First-principles data

Within r2SCAN, ordered Ge2Te0.5Se0.5S2 [P1, No. 1] (remark: doubtful) is found to have a hole conductivity effective mass (directional harmonic mean) of 1.038 m_e.
ordered InP0.4As0.6 [Cm, No. 8] was studied in HSE06, where its cell parameter a equals 14.13 Å, its cell parameter along the b axis equals 4.262 Å, its unit cell dimension c equals 10.43 Å, its crystal density equals 5.230 g cm⁻³, its nearest-neighbor distance averaged over all atoms equals 2.584 Å and its conventional-cell β equals 119.5 °.
Nb2N [R-3m, No. 166] was studied in HISS, where its average volume per atom equals 13.3 Å3/atom.
Within r2SCAN, ordered Ba0.5Sr0.5 [P6_3/mmc, No. 194] (remark: doubtful) is found to have an avg. Fermi velocity vF of 2.325 10⁵ m/s.